Simulation summary

| compound | functional | remark | enthalpy of activation, ΔH‡, at T = 298 K for one step [kJ/mol] |
|---|---|---|---|
| gas-phase reaction Be(OiPr)2 → Be(OH)(OiPr) + propene | r²SCAN-D4//PBE0-D3(BJ) | not checked against measurements | 244.1 |